First-principles data

Compound & Symmetry & Method & Result \\
\hline
rhodium titanium vanadium oxide (RhTiVO$_{6}$) & P2$_{1}$ & r²SCAN & formation energy -2.32 eV/atom \\
titanium vanadium oxide (Ti$_{19}$V$_{4}$O$_{48}$) & Cm & r2SCAN+U & magnetic moment 0.00 μB/atom \\